crystal & symmetry & system & theory & result \\
\hline
KAlS2 & I-42d & - & DFT (PBE) & calculated band gap 3.6 eV \\
cubic CaPb3S4 & Pm-3m & - & r2SCAN meta-GGA & formation energy -1.1 eV/atom \\
LiMn2Ge2 & I4/mmm & - & r2SCAN meta-GGA & largest atomic moment 3.64 μB; magnetisation 0.00 T; size of the spin polarisation at Fermi level 0.0 %; lead of parallel spins over the best other order -188 meV per magnetic atom \\
cubic RbAu4Pb & F-43m & - & r2SCAN meta-GGA & volume 23 Å³/atom \\
hexagonal VRu3 & P6_3/mmc & - & r2SCAN meta-GGA & volume 13 Å³/atom \\
orthorhombic Al2VO4 & Imma & - & r2SCAN meta-GGA & largest atomic moment 2.07 μB; magnetisation 0.00 T; lead of parallel spins over the best other order -293 meV per magnetic atom \\
orthorhombic ScNbB3 & Cmcm & - & r2SCAN meta-GGA & calculated band gap 0.0 eV \\
rhombohedral TlYSe2 & R-3m & - & r2SCAN meta-GGA & calculated least direct gap 2.39 eV \\
Nb2Br7Cl & Cc & gap: HSE06 & the Bethe-Salpeter equation (on r2SCAN's bands) & binding energy of the lowest singlet exciton by the Bethe-Salpeter equation 0.636 eV; height of the lowest singlet exciton above the lowest triplet 302.1 meV \\
tetragonal GaAlSb2 & P-4m2 & - & DFT-LDA & formation energy -0.1 eV/atom \\
Hf3ZrN4 & P-6m2 & - & r2SCAN meta-GGA & density 12.06 g/cm³; energy above competing phases 0 meV/atom; cohesive energy 7.43 eV/atom; states at Fermi level 0.08 per eV per atom \\
GaCrCl3 & Cc & - & r2SCAN+U & density 3.13 g/cm³ \\
rhombohedral Ac3BiTe6 & R-3c & - & HSE06 hybrid DFT & calculated band gap 1.4 eV \\
triclinic S8O (cyclooctasulfur monoxide) & P-1 & - & r2SCAN+D4 & formation energy -0.1 eV/atom \\
hexagonal K3P (tripotassium phosphide) & P6_3/mmc & - & G₀W₀@r2SCAN & least direct gap by G0W0 from r2SCAN 1.16 eV; excess of the least direct gap over the band gap by G0W0 from r2SCAN 0.06 eV \\
tetragonal V2OS2 & I4/mmm & - & r2SCAN meta-GGA & density 3.50 g/cm³; energy above competing phases 150 meV/atom; cohesive energy 5.18 eV/atom; states at Fermi level 0.45 per eV per atom \\